First-principles data

ordered Cd0.5Zn0.5Se in P3m1, at 4 gigapascals by DFT-PBEsol => lowest optical phonon at the zone centre (negative if imaginary) 31.66 cm⁻¹